We ran r2SCAN on GdZrCu4Si4 (space group P4/mmm) and found that its formation enthalpy is -0.54 eV per atom.